With rev-vdW-DF2, we obtain for CHCHC adsorbed on Ru(10-15) a shortest bond from adsorbate C to surface Ru of 1.99 Å, a longest C-C bond length within the adsorbate of 1.44 Å and a C-H bond length within the adsorbate of 1.10 Å.